Relaxed structures from a DFT study of interstitial Fe at the 30° Shockley partial in Ge (Fd-3m)

They can include metastable forms and reference structures, such as a clean host or a free molecule. Learned potentials proposed many of the starting structures, and made any amorphous part.

The defect in the perfect supercell (FeGe576, net moment 2 μB), relaxed in r2SCAN:
577
Lattice="20.8635 -19.6703 0 20.8635 19.6703 0 0 0 16.0607" pbc="T T T"
Ge 20.866 -17.212 0.005
Ge 23.183 -16.393 0.005
Ge 16.226 -13.934 0.004
Ge 23.18 -13.936 0.005
Ge 18.544 -13.115 0.004
Ge 25.497 -13.118 0.005
Ge 11.59 -10.656 0.004
Ge 18.543 -10.657 0.005
Ge 25.492 -10.66 0.006
Ge 13.908 -9.836 0.004
Ge 20.86 -9.837 0.005
Ge 27.808 -9.842 0.007
Ge 13.908 -7.378 0.004
Ge 20.86 -7.379 0.004
Ge 27.796 -7.383 0.011
Ge 9.274 -6.558 0.004
Ge 16.225 -6.559 0.004
Ge 23.177 -6.559 0.005
Ge 30.11 -6.57 0.017
Ge 9.274 -4.1 0.004
Ge 16.225 -4.101 0.004
Ge 23.172 -4.101 0.008
Ge 30.109 -4.111 0.005
Ge 37.108 -4.09 0.009
Ge 4.639 -3.279 0.004
Ge 11.591 -3.281 0.004
Ge 18.543 -3.281 0.005
Ge 25.486 -3.28 0.012
Ge 32.419 -3.278 0.04
Ge 4.639 -0.821 0.004
Ge 11.592 -0.823 0.004
Ge 18.545 -0.824 0.004
Ge 25.498 -0.821 0.005
Ge 32.451 -0.817 0.006
Ge 39.417 -0.817 0.005
Ge 0.006 0.001 0.005
Ge 6.957 -0.002 0.004
Ge 13.909 -0.003 0.004
Ge 20.863 -0.002 0.004
Ge 27.817 0 0.005
Ge 34.773 0 0.004
Ge 6.955 2.456 0.004
Ge 13.91 2.454 0.004
Ge 20.864 2.456 0.003
Ge 27.817 2.458 0.005
Ge 34.771 2.459 0.004
Ge 9.273 3.275 0.004
Ge 16.23 3.269 0.006
Ge 23.181 3.277 0.004
Ge 30.133 3.283 0.007
Ge 37.09 3.278 0.004
Ge 9.272 5.734 0.004
Ge 16.231 5.725 0.006
Ge 23.182 5.735 0.003
Ge 30.134 5.74 0.005
Ge 11.592 6.551 0.004
Ge 18.546 6.553 0.003
Ge 25.5 6.555 0.004
Ge 32.453 6.556 0.004
Ge 11.589 9.01 0.005
Ge 18.547 9.012 0.001
Ge 25.501 9.014 0.003
Ge 20.865 9.833 0.002
Ge 27.818 9.835 0.004
Ge 20.873 12.291 0.004
Ge 27.821 12.293 0.004
Ge 23.189 13.112 0.005
Ge 23.185 15.571 0.003
Ge 18.56 16.395 0.007
Ge 19.704 -16.393 2.012
Ge 19.703 -13.935 2.012
Ge 26.658 -13.935 2.012
Ge 15.067 -13.114 2.012
Ge 22.02 -13.116 2.012
Ge 15.066 -10.656 2.012
Ge 22.018 -10.658 2.013
Ge 28.974 -10.658 2.012
Ge 10.431 -9.836 2.011
Ge 17.384 -9.837 2.012
Ge 24.335 -9.838 2.013
Ge 10.433 -7.378 2.011
Ge 17.383 -7.379 2.012
Ge 24.33 -7.38 2.015
Ge 31.293 -7.38 2.012
Ge 12.75 -6.559 2.011
Ge 19.7 -6.559 2.011
Ge 26.646 -6.559 2.018
Ge 33.613 -6.558 1.993
Ge 5.8 -4.099 2.01
Ge 12.749 -4.101 2.012
Ge 19.699 -4.101 2.013
Ge 26.651 -4.101 2.016
Ge 33.611 -4.101 2.027
Ge 8.117 -3.28 2.011
Ge 15.066 -3.281 2.012
Ge 22.015 -3.28 2.015
Ge 28.969 -3.28 2.019
Ge 35.93 -3.279 2.01
Ge 1.164 -0.82 2.012
Ge 8.116 -0.821 2.011
Ge 15.069 -0.823 2.011
Ge 22.022 -0.822 2.012
Ge 28.976 -0.821 2.013
Ge 35.932 -0.82 2.011
Ge 3.481 -0.001 2.012
Ge 10.434 -0.002 2.011
Ge 17.387 -0.006 2.012
Ge 24.34 -0.001 2.013
Ge 31.294 0.004 2.014
Ge 38.251 -0.001 2.011
Ge 3.479 2.457 2.012
Ge 10.433 2.456 2.011
Ge 17.388 2.451 2.012
Ge 24.34 2.457 2.012
Ge 31.293 2.462 2.014
Ge 38.25 2.457 2.011
Ge 5.797 3.277 2.012
Ge 12.751 3.275 2.011
Ge 19.704 3.276 2.011
Ge 26.658 3.277 2.013
Ge 33.612 3.279 2.012
Ge 12.751 5.732 2.011
Ge 19.706 5.734 2.01
Ge 26.659 5.735 2.012
Ge 33.612 5.737 2.012
Ge 8.113 6.554 2.012
Ge 15.068 6.555 2.007
Ge 22.023 6.554 2.01
Ge 28.976 6.558 2.013
Ge 15.066 9.016 2.005
Ge 22.024 9.013 2.01
Ge 28.976 9.015 2.012
Ge 10.429 9.832 2.012
Ge 17.385 9.835 2.007
Ge 24.342 9.834 2.01
Ge 17.39 12.294 2.006
Ge 24.347 12.292 2.011
Ge 19.709 13.113 2.008
Ge 26.663 13.114 2.011
Ge 19.714 15.572 2.013
Ge 22.03 16.391 2.013
Ge 20.864 -17.213 4.019
Ge 23.182 -16.393 4.019
Ge 16.226 -13.935 4.019
Ge 23.181 -13.935 4.019
Ge 18.543 -13.115 4.019
Ge 25.499 -13.115 4.019
Ge 11.59 -10.656 4.019
Ge 18.542 -10.657 4.019
Ge 25.497 -10.657 4.019
Ge 13.907 -9.836 4.019
Ge 20.859 -9.838 4.02
Ge 27.815 -9.837 4.019
Ge 13.908 -7.379 4.019
Ge 20.856 -7.379 4.02
Ge 27.815 -7.379 4.019
Ge 9.275 -6.558 4.019
Ge 16.225 -6.559 4.019
Ge 23.171 -6.559 4.021
Ge 30.136 -6.559 4.021
Ge 9.274 -4.099 4.019
Ge 16.224 -4.101 4.02
Ge 23.176 -4.1 4.021
Ge 30.136 -4.1 4.024
Ge 37.091 -4.1 4.016
Ge 4.644 -3.279 4.018
Ge 11.592 -3.28 4.019
Ge 18.541 -3.282 4.02
Ge 25.493 -3.28 4.023
Ge 32.455 -3.277 4.036
Ge 4.641 -0.821 4.019
Ge 11.592 -0.822 4.019
Ge 18.546 -0.825 4.019
Ge 25.499 -0.821 4.02
Ge 32.454 -0.819 4.021
Ge 39.411 -0.821 4.018
Ge 0.002 -0.001 4.019
Ge 6.958 -0.001 4.019
Ge 13.91 -0.003 4.019
Ge 20.862 -0.002 4.019
Ge 27.818 -0.002 4.021
Ge 34.772 0 4.019
Ge 6.957 2.457 4.019
Ge 13.91 2.455 4.019
Ge 20.863 2.456 4.018
Ge 27.818 2.457 4.02
Ge 34.772 2.458 4.019
Ge 9.274 3.276 4.019
Ge 16.228 3.275 4.017
Ge 23.181 3.277 4.019
Ge 30.135 3.278 4.022
Ge 37.09 3.277 4.019
Ge 9.273 5.734 4.019
Ge 16.228 5.734 4.015
Ge 23.182 5.735 4.018
Ge 30.135 5.737 4.021
Ge 11.591 6.554 4.018
Ge 18.545 6.555 4.016
Ge 25.499 6.556 4.018
Ge 32.453 6.557 4.019
Ge 11.591 9.012 4.018
Ge 18.545 9.014 4.015
Ge 25.5 9.014 4.018
Ge 13.91 9.83 4.015
Ge 20.864 9.833 4.016
Ge 27.817 9.837 4.018
Ge 13.908 12.289 4.001
Ge 20.87 12.292 4.014
Ge 27.822 12.294 4.018
Ge 16.227 13.112 4.012
Ge 23.187 13.113 4.016
Ge 23.192 15.571 4.017
Ge 18.548 16.39 4.018
Ge 19.705 -16.393 6.026
Ge 19.703 -13.935 6.026
Ge 26.659 -13.935 6.027
Ge 15.066 -13.114 6.027
Ge 22.021 -13.116 6.027
Ge 15.066 -10.657 6.027
Ge 22.019 -10.658 6.026
Ge 28.975 -10.657 6.027
Ge 10.431 -9.835 6.027
Ge 17.383 -9.837 6.027
Ge 24.335 -9.838 6.026
Ge 10.433 -7.377 6.027
Ge 17.383 -7.379 6.028
Ge 24.333 -7.379 6.025
Ge 31.296 -7.38 6.026
Ge 12.75 -6.558 6.027
Ge 19.7 -6.56 6.028
Ge 26.649 -6.56 6.024
Ge 33.616 -6.557 6.01
Ge 5.799 -4.099 6.027
Ge 12.75 -4.1 6.027
Ge 19.7 -4.102 6.027
Ge 26.654 -4.101 6.029
Ge 33.614 -4.1 6.043
Ge 8.116 -3.28 6.027
Ge 15.067 -3.28 6.027
Ge 22.016 -3.28 6.027
Ge 28.973 -3.282 6.031
Ge 35.934 -3.279 6.025
Ge 1.165 -0.82 6.025
Ge 8.116 -0.821 6.027
Ge 15.069 -0.823 6.027
Ge 22.021 -0.822 6.027
Ge 28.978 -0.822 6.03
Ge 35.934 -0.82 6.025
Ge 3.482 0 6.026
Ge 10.434 -0.002 6.027
Ge 17.387 -0.003 6.025
Ge 24.339 -0.001 6.027
Ge 31.297 -0.004 6.032
Ge 38.252 0 6.026
Ge 3.479 2.458 6.026
Ge 10.433 2.456 6.026
Ge 17.387 2.454 6.024
Ge 24.34 2.457 6.026
Ge 31.295 2.457 6.03
Ge 38.25 2.458 6.026
Ge 5.797 3.277 6.026
Ge 12.751 3.275 6.026
Ge 19.704 3.276 6.025
Ge 26.657 3.278 6.026
Ge 33.612 3.279 6.026
Ge 12.751 5.733 6.025
Ge 19.705 5.735 6.024
Ge 26.659 5.736 6.026
Ge 33.612 5.737 6.026
Ge 15.07 6.55 6.023
Ge 8.114 6.554 6.026
Ge 22.023 6.555 6.025
Ge 28.975 6.561 6.025
Ge 15.069 9.007 6.022
Ge 22.023 9.013 6.024
Ge 28.976 9.018 6.025
Ge 10.431 9.832 6.025
Ge 17.387 9.832 6.024
Ge 24.341 9.834 6.025
Ge 17.394 12.292 6.017
Ge 24.348 12.292 6.023
Ge 19.712 13.113 6.02
Ge 26.664 13.113 6.025
Ge 19.717 15.571 6.019
Ge 22.033 16.392 6.022
Ge 20.866 -17.211 8.033
Ge 23.183 -16.393 8.034
Ge 16.226 -13.934 8.034
Ge 23.18 -13.935 8.034
Ge 18.544 -13.115 8.034
Ge 25.497 -13.117 8.034
Ge 11.59 -10.655 8.034
Ge 18.543 -10.657 8.034
Ge 25.493 -10.659 8.033
Ge 13.908 -9.836 8.034
Ge 20.861 -9.837 8.034
Ge 27.81 -9.841 8.033
Ge 13.908 -7.378 8.035
Ge 20.86 -7.379 8.035
Ge 27.803 -7.383 8.03
Ge 9.274 -6.558 8.034
Ge 16.225 -6.558 8.035
Ge 23.178 -6.559 8.034
Ge 30.119 -6.569 8.028
Ge 9.274 -4.1 8.035
Ge 16.225 -4.1 8.035
Ge 23.174 -4.1 8.033
Ge 30.118 -4.111 8.046
Ge 37.117 -4.089 8.02
Ge 4.639 -3.279 8.034
Ge 11.591 -3.28 8.035
Ge 18.542 -3.281 8.034
Ge 25.49 -3.279 8.033
Ge 4.639 -0.821 8.034
Ge 11.592 -0.822 8.034
Ge 18.545 -0.823 8.034
Ge 25.498 -0.821 8.034
Ge 32.457 -0.826 8.042
Ge 39.419 -0.817 8.031
Ge 0.007 0.001 8.032
Ge 6.957 -0.002 8.034
Ge 13.91 -0.003 8.034
Ge 20.862 -0.002 8.034
Ge 27.817 0 8.035
Ge 34.775 0.002 8.032
Ge 6.955 2.456 8.034
Ge 13.91 2.455 8.034
Ge 20.863 2.457 8.033
Ge 27.817 2.459 8.034
Ge 34.771 2.46 8.033
Ge 9.274 3.276 8.034
Ge 16.229 3.272 8.032
Ge 23.181 3.277 8.034
Ge 30.132 3.287 8.03
Ge 37.091 3.278 8.034
Ge 9.272 5.734 8.034
Ge 16.23 5.729 8.03
Ge 23.182 5.735 8.033
Ge 30.133 5.743 8.031
Ge 11.592 6.553 8.033
Ge 18.546 6.553 8.032
Ge 25.499 6.556 8.033
Ge 32.453 6.557 8.034
Ge 11.59 9.012 8.033
Ge 18.546 9.012 8.031
Ge 25.5 9.014 8.033
Ge 13.912 9.829 8.03
Ge 20.865 9.833 8.032
Ge 27.818 9.835 8.034
Ge 13.945 12.289 7.996
Ge 20.876 12.291 8.025
Ge 27.82 12.293 8.033
Ge 16.254 13.123 8.031
Ge 23.191 13.112 8.029
Ge 23.186 15.571 8.033
Ge 18.567 16.395 8.026
Ge 32.435 -3.291 8.051
Ge 19.711 -16.386 10.041
Ge 19.707 -13.93 10.042
Ge 26.653 -13.942 10.041
Ge 15.068 -13.113 10.041
Ge 22.024 -13.113 10.042
Ge 15.067 -10.655 10.042
Ge 22.021 -10.655 10.042
Ge 28.96 -10.672 10.041
Ge 10.431 -9.836 10.042
Ge 17.385 -9.836 10.042
Ge 24.337 -9.837 10.042
Ge 10.432 -7.378 10.042
Ge 17.385 -7.378 10.042
Ge 24.337 -7.378 10.042
Ge 31.27 -7.407 10.028
Ge 33.606 -6.663 9.989
Ge 12.749 -6.558 10.042
Ge 19.702 -6.559 10.042
Ge 26.654 -6.559 10.042
Ge 5.798 -4.099 10.041
Ge 12.75 -4.1 10.042
Ge 19.701 -4.101 10.041
Ge 26.642 -4.1 10.041
Ge 33.655 -4.065 10.033
Ge 8.115 -3.28 10.042
Ge 15.067 -3.281 10.042
Ge 22.017 -3.28 10.041
Ge 28.955 -3.278 10.045
Ge 35.965 -3.251 10.018
Ge 1.163 -0.821 10.041
Ge 8.115 -0.822 10.042
Ge 15.068 -0.823 10.042
Ge 22.021 -0.822 10.041
Ge 28.976 -0.818 10.043
Ge 35.955 -0.799 10.032
Ge 3.479 -0.003 10.041
Ge 10.433 -0.002 10.042
Ge 17.387 -0.004 10.041
Ge 24.339 -0.001 10.042
Ge 31.291 0.016 10.034
Ge 38.269 0.014 10.039
Ge 3.476 2.455 10.042
Ge 10.432 2.455 10.041
Ge 17.387 2.454 10.041
Ge 24.34 2.457 10.041
Ge 31.289 2.471 10.037
Ge 38.258 2.468 10.041
Ge 5.793 3.272 10.042
Ge 12.75 3.275 10.041
Ge 19.704 3.276 10.041
Ge 26.658 3.278 10.041
Ge 33.612 3.28 10.041
Ge 12.751 5.733 10.04
Ge 19.705 5.734 10.04
Ge 26.658 5.736 10.041
Ge 33.613 5.738 10.041
Ge 8.106 6.544 10.041
Ge 15.072 6.547 10.037
Ge 22.023 6.555 10.04
Ge 28.976 6.558 10.041
Ge 15.068 9.004 10.039
Ge 22.024 9.013 10.04
Ge 28.976 9.016 10.041
Ge 10.41 9.812 10.036
Ge 17.387 9.831 10.04
Ge 24.342 9.834 10.04
Ge 17.416 12.29 10.031
Ge 24.346 12.292 10.039
Ge 19.727 13.113 10.033
Ge 26.662 13.113 10.041
Ge 19.71 15.572 10.041
Ge 22.027 16.391 10.042
Ge 20.865 -17.212 12.049
Ge 23.182 -16.394 12.05
Ge 16.229 -13.93 12.049
Ge 23.181 -13.935 12.05
Ge 18.546 -13.112 12.05
Ge 25.498 -13.116 12.05
Ge 11.59 -10.656 12.049
Ge 18.544 -10.655 12.05
Ge 25.495 -10.657 12.05
Ge 13.908 -9.836 12.05
Ge 20.861 -9.836 12.05
Ge 27.812 -9.838 12.05
Ge 13.908 -7.378 12.05
Ge 20.86 -7.378 12.05
Ge 27.82 -7.376 12.049
Ge 9.274 -6.558 12.049
Ge 16.226 -6.559 12.05
Ge 23.177 -6.558 12.049
Fe 33.614 -5.328 12.046
Ge 9.274 -4.1 12.05
Ge 16.226 -4.101 12.05
Ge 23.174 -4.1 12.05
Ge 37.081 -4.1 12.044
Ge 4.639 -3.28 12.049
Ge 11.591 -3.28 12.05
Ge 18.543 -3.281 12.05
Ge 4.638 -0.822 12.049
Ge 11.592 -0.822 12.05
Ge 18.545 -0.823 12.049
Ge 25.497 -0.821 12.05
Ge 32.471 -0.766 12.041
Ge 39.414 -0.821 12.049
Ge 0.004 -0.001 12.049
Ge 6.955 -0.004 12.05
Ge 13.909 -0.003 12.049
Ge 20.863 -0.002 12.049
Ge 34.801 0.009 12.047
Ge 6.953 2.454 12.05
Ge 13.91 2.455 12.049
Ge 20.863 2.456 12.049
Ge 27.817 2.459 12.05
Ge 34.777 2.466 12.049
Ge 9.271 3.271 12.05
Ge 16.228 3.273 12.048
Ge 23.181 3.277 12.049
Ge 37.096 3.284 12.049
Ge 9.268 5.728 12.05
Ge 16.229 5.73 12.047
Ge 23.182 5.735 12.048
Ge 30.135 5.739 12.05
Ge 11.586 6.545 12.049
Ge 18.546 6.553 12.047
Ge 25.499 6.556 12.049
Ge 32.453 6.556 12.049
Ge 18.548 9.012 12.047
Ge 25.5 9.014 12.048
Ge 20.866 9.833 12.047
Ge 27.818 9.835 12.049
Ge 13.985 12.206 11.994
Ge 20.874 12.292 12.046
Ge 27.82 12.293 12.049
Ge 16.265 13.104 12.037
Ge 23.189 13.112 12.048
Ge 23.186 15.57 12.049
Ge 18.543 16.388 12.049
Ge 30.145 -6.559 12.053
Ge 30.097 -4.092 12.06
Ge 25.489 -3.28 12.051
Ge 32.377 -3.194 12.105
Ge 27.815 0 12.05
Ge 30.134 3.282 12.05
Ge 11.562 9.002 12.051
Ge 13.892 9.778 12.056
Ge 19.71 -16.387 14.057
Ge 19.706 -13.93 14.057
Ge 26.652 -13.942 14.058
Ge 15.067 -13.114 14.057
Ge 22.023 -13.113 14.058
Ge 15.067 -10.656 14.057
Ge 22.02 -10.656 14.057
Ge 28.958 -10.672 14.059
Ge 10.431 -9.836 14.057
Ge 17.384 -9.837 14.057
Ge 24.337 -9.837 14.058
Ge 10.432 -7.378 14.057
Ge 17.384 -7.379 14.057
Ge 24.336 -7.379 14.057
Ge 31.261 -7.407 14.078
Ge 12.75 -6.558 14.057
Ge 19.702 -6.559 14.057
Ge 26.653 -6.56 14.057
Ge 33.571 -6.593 14.061
Ge 5.798 -4.1 14.057
Ge 12.75 -4.1 14.057
Ge 19.701 -4.101 14.058
Ge 26.636 -4.101 14.065
Ge 33.621 -3.996 14.108
Ge 8.115 -3.28 14.057
Ge 15.067 -3.281 14.057
Ge 22.018 -3.28 14.059
Ge 28.947 -3.278 14.066
Ge 35.957 -3.252 14.07
Ge 1.162 -0.822 14.057
Ge 8.115 -0.822 14.057
Ge 15.069 -0.823 14.057
Ge 22.021 -0.822 14.057
Ge 28.976 -0.82 14.057
Ge 35.953 -0.8 14.062
Ge 3.479 -0.003 14.057
Ge 10.433 -0.003 14.057
Ge 17.387 -0.004 14.057
Ge 24.339 -0.001 14.058
Ge 31.295 0.007 14.058
Ge 38.267 0.013 14.057
Ge 3.476 2.454 14.057
Ge 10.432 2.454 14.057
Ge 17.387 2.454 14.056
Ge 24.34 2.457 14.057
Ge 31.291 2.465 14.061
Ge 38.257 2.468 14.057
Ge 5.793 3.272 14.057
Ge 12.75 3.274 14.057
Ge 19.704 3.275 14.056
Ge 26.658 3.278 14.057
Ge 33.612 3.279 14.058
Ge 12.751 5.732 14.057
Ge 19.705 5.734 14.056
Ge 26.659 5.736 14.057
Ge 33.613 5.737 14.057
Ge 8.105 6.544 14.057
Ge 15.074 6.54 14.061
Ge 22.023 6.555 14.056
Ge 28.976 6.558 14.057
Ge 15.072 8.996 14.063
Ge 22.024 9.013 14.055
Ge 28.976 9.016 14.057
Ge 10.408 9.811 14.065
Ge 17.387 9.83 14.054
Ge 24.342 9.834 14.056
Ge 17.408 12.289 14.053
Ge 24.346 12.292 14.057
Ge 19.721 13.112 14.057
Ge 26.662 13.112 14.057
Ge 19.709 15.571 14.055
Ge 22.026 16.39 14.056
Ge 13.928 12.303 16.045
Ge 13.906 9.838 16.055
Ge 16.244 13.123 16.051
